r2SCAN+rVV10 predicts that C24H32N2O4 [P-1, #2] has a formation energy per atom of -0.2 eV atom⁻¹. r2SCAN predicts that Y5Pt2In4 [Pbam, #55] has a formation energy per atom of -0.9 eV atom⁻¹.